stibnite Sb2S3 (Pnma); a fit to the RPA's screening (on r²SCAN's bands); range-separation parameter μ 1.23 Å⁻¹
tetragonal MgB₂C₂ (I4/mcm); HSE06 hybrid DFT; formation energy from the elements 0.0 eV per atom
triclinic CNSOF₅ (P-1); DD-r²SCANH; DD-r²SCANH direct–fundamental gap difference Eg,dir − Eg 0.12 eV
tetragonal magnesium beryllium tin phosphide (MgBeSn₂P₄) (I-4), (102) surface plane; r2SCAN meta-GGA; surface energy per unit area 0.9 J/m^2
NiV2O6 (C2/m); r²SCAN+U; formation energy from the elements -2.1 eV per atom
orthorhombic Sc₂GeS₄ (Pnma); r2SCAN meta-GGA; r2SCAN high-frequency relative permittivity 8.15
tetragonal strontium silver silicide (SrAg₆Si₂) (P4/mmm); r2SCAN meta-GGA; incompressibility 86 GPa
SnO2 (P3221); HSEsol; net magnetization 0.0 Bohr magnetons per atom
triclinic barium pyrovanadate (P-1); r²SCAN+U; surface oxygen vacancy formation energy 4.52 eV
Rb3Li(O2)4 (I4/mmm); HSE06 hybrid DFT (remark: the magnetic order is undecided); site magnetic moment (max.) 0.34 μB; μ_0M_s 0.22 T; energy of the lowest non-ferromagnetic order relative to the ferromagnetic state 0.0 meV per magnetic atom
hexagonal hafnium aluminum boride (Hf₃AlB₈) (P6/mmm); r2SCAN meta-GGA; G 210 GPa; tensile modulus 489 GPa
CaMgS2 (R-3m), (10-14) surface; r²SCAN+rVV10; semilocal EA 2.11 eV; ionization energy (IE) calculated with a semilocal XC functional 5.24 eV